According to harmonic transition-state theory on rev-vdW-DF2, the surface reaction MoOCl₄_ad → MoCl₄_ad + O_ad on Si-terminated Mo₃Si(110) in the presence of 7.4 coadsorbed Cl per nm² (surface cell area 1.35 nm²) (remark: this method missed its lab check on clean surfaces' barriers; the layer rearranges into a higher form than its reference, and a lower one may exist; may be too fast, as any rise to the separated fragments isn't counted) has a log10 of the rate constant of the forward reaction in s⁻¹ at 200 °C of -2.0, a log10 of the rate constant of the forward reaction in s⁻¹ at 300 °C of 0.3 and a log10 of the rate constant of the forward reaction in s⁻¹ at 400 °C of 1.8.
According to r2SCAN on HSE06 geometries, a palladium-on-silicon substitution (PdSi) in β-Si₃N₄ [P6₃/m, No. 176] (charge +1, spin 1/2, about Cs symmetry, nucleus: N with 3 Si at 1.73 to 1.74 Å, 4.51 Å from the atom with the most spin, mean of 2 alike) has an e²Qq/h (¹⁴N) of -1.97 MHz and a net spin within the atom's Voronoi cell of 0.037 electrons.
At the HISS level, an O vacancy with added 2 H near the interface of monoclinic HfO2(001) on amorphous SiO2 (5.9 Å into the monoclinic HfO2 from interface 1) (remark: one site in one model; a metastable level in HSE06; its depth differs with its charge; the same calculation in HSE06 missed its lab check) shows a +2/+1 transition energy with respect to the valence-band top of monoclinic HfO₂ of 5.87 eV, a +1/0 transition energy with respect to the valence-band top of monoclinic HfO₂ of 3.69 eV, a 0/-1 transition energy with respect to the valence-band top of monoclinic HfO₂ of 6.16 eV, a -1/-2 transition energy with respect to the valence-band top of monoclinic HfO₂ of 5.85 eV and a -2/-3 transition energy with respect to the valence-band top of monoclinic HfO₂ of 6.32 eV.
According to TASK on r2SCAN geometries, Mg-substituted GaAlAs₂ (P-4m2, 3.12% of Ga atoms replaced, dopant density 3.4×10²⁰ cm⁻³) (long-range-ordered alloy, regularly spaced neutral dopants, constrained to the pristine r2SCAN cell, no SO coupling) (remark: not checked against measurements) has a doping-induced valence band edge shift (aligned at the host cores) of 0.042 eV, a retained spectral weight at the valence band maximum (VBM) of 96 %, an atom-projected weight of Mg at the valence band edge E_V of 0.3 %, a conduction-band shift ΔE_c relative to the undoped crystal, aligned at the host cores of 0.053 eV, an unfolded spectral weight of the conduction band minimum of 94 % and a Mg character at the bottom of the conduction band of 0.1 %.
At the rev-vdW-DF2 level, the band of the antisymmetric Mo-O stretch of O bonded to Mo and Ru (one mode per cell) at the reacting site before the step MoO2Cl* → MoO2* + Cl* (earlier: MoO2Cl2 dissociates at its bond to Cl) on pristine Ru(0001) (cell area 1.0 nm²) (remark: not checked against measurements) shows an integrated IR absorption intensity per cell, polarised along the surface normal of 0.0 km/mol.
At the optB88-vdW//rev-vdW-DF2 level, the reaction WBr5(g) + 5/2 H2(g) → W(s) + 5 HBr(g) (remark: this method missed its lab check, putting depositions too far uphill) shows a reaction energy (electronic) of 1.30 eV, a Gibbs reaction energy at 200 °C, all gases at 1 bar each of 0.18 eV, a Gibbs reaction energy at 300 °C, all gases at 1 bar each of -0.04 eV and a Gibbs reaction energy at 400 °C, all gases at 1 bar each of -0.25 eV.
According to RPBE on rescaled r2SCAN geometries, P bound to the Mo vacancy in cubic Mo₃Al [Pm3̄n, No. 223] (remark: not checked against measurements) has a base-10 logarithm of the number of vacancies per host atom needed to bind half of the phosphorus atoms at 100 °C of -84.6, a base-10 logarithm of the number of vacancies per host atom needed to bind half of the phosphorus atoms at 400 °C of -47.3 and a base-10 logarithm of the number of vacancies per host atom needed to bind half of the phosphorus atoms at 800 °C of -29.9.
According to r2SCAN+rVV10, a shorted Ga₀.₆₇Sc₀.₃₃N thin-film capacitor (wurtzite structure, (0001) orientation) with ZrB₂(0001) electrodes terminated by boron (thickness 8 cation layers, zigzag-chain ordering of the minority cation, ZrB₂ in the AlB₂ structure strained to the film's in-plane lattice, single domain, abrupt interfaces) (remark: not checked against measurements) has an out-of-plane polarization ratio P_mid-film/P_bulk of 104 %.
According to PBEsol on HSE06 geometries, the tantalum-yttrium pair (TaHf–YHf) in HfZrO₄ [Pc, No. 7] (polar orthorhombic phase, Hf and Zr in alternate (001) planes, charge +1, spin 1/2, about C1 symmetry, nucleus: Hf with 7 O at 2.03 to 2.22 Å, 2.21 Å from the atom with the most spin) (remark: a lower, rearranged state exists; the isotropic part lacks core polarization) has an isotropic hyperfine coupling constant of ¹⁷⁷Hf of -16.3 MHz and an axial part (A∥ − A_iso)/2 of the ¹⁷⁷Hf hyperfine tensor of -0.36 MHz.
At the level of a mean-field microkinetic model on rev-vdW-DF2 (worse than guessing on published processes), Pt growth on the Pt(111) surface by thermal ALD with Pt(acac)2/O₂/H₂ cycles (doses: 10 Pa for 2 s then 100 Pa for 10 s then 100 Pa for 10 s, with 5 s purges, acac: acetylacetonate) (remark: this model missed its lab check; the model has no sink for the precursor's carbon, so any that stays limits growth; self-limited growth, with solid C favoured) shows a net growth per cycle of platinum at a deposition temperature of 100 °C of 0.80 atoms/nm².
At the PBEsol level, the band of the Mo-C stretch of C bonded to three Mo and O (one mode per cell) at the reacting site after the step W(CO)6 → W(CO)5* + CO* on pristine Mo(110) (cell area 1.1 nm²) (remark: the product may have lower forms) shows an avg. bond length (stretching bonds) of 2.142 Å.
According to transition-state theory on RPBE with r2SCAN+rVV10's prefactor, a single Zn adatom at a type-A step edge (square microfacet) of Au(111) (remark: the same calculation in r2SCAN+rVV10 missed its lab check on barriers; only a scale, as the barrier is under 3 kT) has an adatom jump rate per path on the terrace at 100 °C of 1.2e+11 s⁻¹, an adatom jump rate per path on the terrace at 250 °C of 2.7e+11 s⁻¹ and an adatom jump rate per path on the terrace at 400 °C of 4.2e+11 s⁻¹.
According to G0W0@ωB97X-D3(BJ)//ωB97X-D3(BJ), gaseous RhF(CO)3 (name: tricarbonylfluororhodium) (remark: not checked against measurements) has a binding energy of occupied level 13 counted down from the HOMO, degenerate levels counted once of 20.2 eV, a binding energy of occupied level 14 counted down from the HOMO, degenerate levels counted once of 20.4 eV, a binding energy of occupied level 15 counted down from the HOMO, degenerate levels counted once of 32.9 eV, a binding energy of occupied level 16 counted down from the HOMO, degenerate levels counted once of 35.5 eV and a binding energy of occupied level 17 counted down from the HOMO, degenerate levels counted once of 36.4 eV.
At the r2SCAN+rVV10 level, Pca2₁ HfO₂ with 12.5% Ho on cation sites, compensated by vacancies on 3.12% of O sites (cell and ions relaxed to zero stress, single Hf₂₈Ho₄O₆₂ SQS cell, single-domain state, 1 along the long axis, 3 along P measured from the fluorite phase) shows a clamped-ion e33 of 0.50 C/m², an internal-strain contribution to the piezoelectric constant e33 of -1.22 C/m² and an elastic stiffness coefficient C33, clamped-ion contribution of 434 GPa.
According to r2SCAN molecular dynamics, one impact of a neutral 5 eV F atom on Br-terminated Si(100)-(2×1) (one Br per dimer atom) (normal incidence, aimed 0.1 Å from the highest Si atom, on a line passing 0.77 Å from an Br 2.1 Å above the top and 0.10 Å from an Si at the top, slab at 0 K, depths below the host's highest atom, negative above it) (remark: one trajectory, not a mean) has a projectile kinetic energy E_k at time 51.2 fs of 3.33 eV, a projectile kinetic energy E_k at time 62 fs of 3.18 eV, a projectile kinetic energy E_k at time 73.6 fs of 2.76 eV, a projectile kinetic energy E_k at time 85.1 fs of 3.13 eV, a projectile kinetic energy E_k at time 107.8 fs of 2.95 eV and a projectile kinetic energy E_k at time 119.3 fs of 2.90 eV.
According to r2SCAN, an O atom (neighbours Ga at 1.84 Å (which has 4 O), Zn at 2.00 Å (4 O), Zn at 2.05 Å (4 O), In at 2.37 Å (4 O); 2.57 Å from the defect) at an O vacancy with one H 3.0 Å away (charge -1; as H on metal; the missing O was bonded to 1 In and 2 Zn; the metals nearest to the vacant site are In at 1.5 Å, Zn at 1.7 Å, Zn at 2.6 Å, Ga at 3.1 Å and Zn at 3.1 Å) in In-Ga-Zn oxide (amorphous, 1:1:4 metal atomic ratio) (remark: such values missed their lab check; a learned potential made the glass; metals trap two of the electrons, and in HSE06 such forms are almost never as stable as charge +1) has a ¹⁷O quadrupolar coupling constant C_Q of -2.94 MHz and an EFG asymmetry parameter η of 0.62.
At the r2SCAN level, an O atom (bonded to 3 In and 1 Ga at 1.92 to 2.24 Å) in In-Ga-Zn oxide (amorphous, 3:2:1 metal atomic ratio) (defect-free, melt-quenched sample 5) (remark: such values missed their lab check; a learned potential made the glass) shows a ¹⁷O quadrupolar coupling constant C_Q of -1.49 MHz and an EFG asymmetry parameter η of 0.40.
According to r2SCAN with half a core hole, an O atom (neighbours Ga at 1.89 Å (which has 5 O), In at 2.11 Å (5 O), In at 2.27 Å (6 O), In at 2.40 Å (6 O)) in a-In-Ga-O (cation ratio In:Ga = 2:1) (pristine, quenched model 8, 1 eV broadening, energies calibrated against the measured ZnO peak) (remark: such values missed their lab check; a learned potential made the glass) has an O K-edge onset energy (σ = 0.25 Mb) of 531.76 eV, an O K-edge XAS centroid (528–548 eV) of 538.70 eV, an O K-edge XAS peak position (1st of 2 peaks) of 534.9 eV and an energy of the 2nd of 2 peaks in the O K-edge XANES of 536.7 eV.
At the r2SCAN level, the silicon-silicon pair (SiHf–SiHf) in monoclinic HfO₂ [P2₁/c, No. 14] (charge +1, C1 symmetry, local vibrational mode: the highest of 2, mainly a stretch of O-Si) (remark: its lab check passed, but had no case like this) shows a harmonic vibrational wavenumber of 947 cm⁻¹, a harmonic wavenumber for a supercell of 96 lattice sites with single-k-point sampling of 944 cm⁻¹, a mode wavenumber in the harmonic approximation when both Si atoms in the defect are ³⁰Si rather than ²⁸Si of 942 cm⁻¹ and an ω_harm (¹⁶O→¹⁸O, one O at 1.64 Å from defect Si) of 908 cm⁻¹.
According to CCSD(T) with measured sublimation enthalpies and rev-vdW-DF2's formation energy of the solid, the gas–solid reaction 5 Ti[N(CH₃)₂]4(g) + 2 Si₂Cl₆(g) ⟶ Ti₅Si₄(s) + 20 CH₃NCH₂(g) + 4 H₂(g) + 12 HCl(g) has an enthalpy change of the reaction at 298 K of 30.71 eV.
At the r2SCAN level, an O atom (bonded to 4 Zn; 3.17 Å from the defect) at an O vacancy (charge +2; the missing O was bonded to 4 Zn; nearest metals Zn at 2.3 Å, Zn at 2.4 Å, Zn at 2.6 Å, Zn at 3.3 Å and Zn at 3.4 Å) in a-Ga-Zn-O (cation ratio Ga:Zn = 1:5) (remark: such values missed their lab check; a learned potential made the glass; the sign means little, as η is near 1) shows a ¹⁷O quadrupolar coupling constant C_Q of 3.06 MHz and an EFG asymmetry parameter η of 0.94.
At the HSE06-D3(BJ)//r2SCAN+rVV10 with a ωB97M-V cluster correction level, the etch step (*Ge)2(*SiH)Ge• + CCl4(g) → (*Ge)2(*SiH)GeCl + CCl3(g) (the dangling bond taking Cl from CCl4) on H-terminated Si₀.₅Ge₀.₅(100)-(2×1) with one H per dimer atom (1.22 nm² surface cell) (remark: r2SCAN+rVV10 missed its lab check on barriers; one random arrangement of the alloy; semilocal DFT tends to lower or remove radicals' barriers) shows an activation energy E_a with respect to the adsorbed reactant state of 0.21 eV, a TS energy relative to isolated reactants of -0.09 eV, a backward barrier from the surface-bound products of 1.01 eV and an overall activation energy (maximum energy rise from any state to any later state, desorption included) of 0.27 eV.
At the rev-vdW-DF2//r2SCAN+rVV10 level, the reaction BH2* → BH* + H* (decomposition of an adsorbed fragment; the group's H moves to a surface C atom that is bonded to its site) at the two atoms of one dimer (C-BH2 and bare C) on otherwise H-terminated diamond(001)-(2×1) surface (1.01 nm² surface cell) (remark: r2SCAN+rVV10 missed its lab check on barriers; other bonds change too; the surface rearranged as it relaxed) shows a reverse barrier of 0.72 eV.
At the PBE0-D3(BJ)//ωB97X-D3(BJ) level, the gas-phase abstraction SiF4 + GeH3 → SiF3 + GeH3F (remark: the same calculation in ωB97M-V missed its lab check on activation energies) shows a H(TS) − H(separated reactants) at 298 K on the doublet (S = 1/2) surface of 147.7 kJ/mol.
At the r2SCAN on r2SCAN+rVV10 geometries level, a C atom (bonded to 3 H and N; one of 2 alike) of intact adsorbed SiH3(NMe2) on bare Al(111) (coverage 0.91 per nm²) shows a C Bader charge (ground state) of 0.24 e.
According to HSE06 on r2SCAN geometries, Moᵢ diffusion in hexagonal VN [P6̄m2, No. 187] (remark: not checked against measurements; a lower path may be missing; a hybrid on so coarse a k-mesh is unreliable in a metal) has a migration energy in the (001) plane of 2.76 eV.
According to HSE06 ΔSCF on r2SCAN+rVV10 geometries, a Cl atom (in C2H5Cl3Ta; bonded to Ta; accepting an H bond from O; one of 3 alike) of the adsorbed product of the step O-TaCl4* + BEt3 → O-TaEtCl3* + BEt2Cl (earlier: TaCl5 binds at O-H and loses Cl as HCl) on α-cristobalite SiO₂(101) with 4.9 Q³ silanols/nm² (coverage 0.61 × 10¹⁴ cm⁻²) (remark: not checked against measurements; the product may have lower forms) has a Cl 2p3/2 BE shift from the 5-atom average of Cl bonded to Ta in gas-phase TaCl₅ of -1.04 eV.
According to HSE06 on r2SCAN geometries, an In atom (with a share of the trapped electrons; neighbours O at 2.14, 2.15, 2.19 and 2.23 Å; nearest metal In at 2.92 Å; 2.05 Å from the defect) at an O vacancy holding one H (charge -1; as H on metal; the missing O was bonded to 2 In and 2 Ga; nearest metals In at 1.6 Å, In at 2.1 Å, Ga at 2.2 Å, Ga at 2.3 Å and Zn at 3.4 Å) in In-Ga-Zn oxide (amorphous, 2:3:1 metal atomic ratio) (remark: such values missed their lab check, which had only other elements; a learned potential made the glass; metals trap two of the electrons, and in HSE06 such forms are almost never as stable as charge +1; the sign means little, as η is near 1) has a ¹¹⁵In quadrupolar coupling constant C_Q of 219 MHz and an EFG asymmetry parameter η of 0.87.
According to transition-state theory on rev-vdW-DF2 with r2SCAN+rVV10's prefactor, a single P atom adsorbed on clean orthorhombic NiSi(010) (Pnma axes, b shortest) (remark: the same calculation in r2SCAN+rVV10 missed its lab check on barriers; probably depends on the cell's size; the thin slab distorts; the surface is metastable, as it has a lower form) has a k_hop per path along the easiest direction (T = 25 °C) of 0.64 s⁻¹, a k_hop per path along the easiest direction (T = 100 °C) of 270 s⁻¹, a k_hop per path along the easiest direction (T = 250 °C) of 250000 s⁻¹ and a k_hop per path along the easiest direction (T = 400 °C) of 1.1e+07 s⁻¹.
According to binary-encounter-Bethe (BEB) theory on G0W0 levels//ωB97X-D3(BJ), gaseous AsEt3 (name: triethylarsine) (remark: not checked against measurements) has a total electron-impact ionization cross section at 10 eV of 0.398 Å², a total electron-impact ionization cross section at 12 eV of 1.34 Å², a total electron-impact ionization cross section at 15 eV of 3.78 Å², a total electron-impact ionization cross section at 20 eV of 9.13 Å², a total electron-impact ionization cross section at 30 eV of 16.6 Å² and a total electron-impact ionization cross section at 50 eV of 22.2 Å².
According to harmonic transition-state theory on RPBE//rev-vdW-DF2, the reaction C2H2* → 2 CH* on Sc/Si-terminated ScSi(010) (axes c < a < b) has a log10 of the rate constant of the forward reaction in s⁻¹ at 200 °C of 0.3, a log10 of the rate constant of the forward reaction in s⁻¹ at 300 °C of 2.7, a log10 of the rate constant of the forward reaction in s⁻¹ at 400 °C of 4.4, a log₁₀(k_−1/s⁻¹), reverse step, per site with θ = 1 for each reacting adsorbate, T = 300 °C of 2.6 and a log10 of the reactive sticking coefficient at 300 °C of -2.5.
At the optB88-vdW//rev-vdW-DF2 level, SiH3SiHSiH3 adsorbed on Si-terminated tetragonal MoSi2(112) precovered with 8.1 Cl per nm² (1.24 nm² cell) (remark: the same calculation in rev-vdW-DF2 missed its lab check on clean surfaces; the surface itself rearranges; the layer rearranges into a higher form than its reference, and a lower one may exist; the layer has a lower arrangement that the search missed; may include a further rebuilding of the surface) shows a formation energy referenced to gas-phase SiH₄ and H₂ of -0.48 eV and a change in adsorption energy relative to the clean surface (positive = weaker binding) of 0.63 eV.